Computed values

1. the aqueous cleavage of the Si-N bond of SiF3-NHSiH3 (a cluster model of silicon nitride) by water (helped by H2SO4), 3 further explicit waters, etchant at 1 mol/L, its parts already together, associative path: PBE0-D3(BJ)/SMD//B3LYP-D4 (remark: this method missed its lab check) Gibbs free energy of the third intermediate (adduct) relative to the separated reactants at 25 °C -21.9 kJ mol⁻¹, free energy ΔG of the fourth reaction intermediate referenced to infinitely separated reactants (adduct, 25 °C) -5.7 kJ mol⁻¹, Gibbs energy of the fifth transition state relative to the separated reactants (Si-O breaks and H transfer, 25 °C) 14.3 kJ/mol, ΔG(INT5, adduct) at 25 °C relative to separated reactants -12.5 kJ mol⁻¹, G(product complex) − G(separated reactants) at 25 °C -25.7 kJ mol⁻¹